Simulation summary

When an atomically thin sheet of HfTiS<sub>4</sub> (space group No. 12) (1L) is calculated with SCAN+rVV10, the ionization energy is 6.38 eV.